Task: estimate the LDA result for NbTaLi2O6 in R-3, rhombohedral (remark: doubtful: it includes the strain energy of another functional's geometry).
Answer: ΔEf -2.99 eV/atom

Q: What does rVV10 give for PbSiCSn in P3m1, trigonal?
A: The ΔEf is 0.41 eV/atom.